Simulation summary

r2SCAN+rVV10 gives gold (100) surface, bare before adsorption, with 3.0 × 10¹⁴ S atoms/cm² adsorbed (simulation cell with a 1.34 nm² cross-section parallel to the surface) (remark: from a provisional projection) a mean ICOHP of the intact back bonds to Au before the modification (surface Au bonded to 1 S of the added atoms) of -0.71 eV and a mean ICOHP of the intact back bonds to Au after the modification (surface Au bonded to 1 S of the added atoms) of -0.65 eV.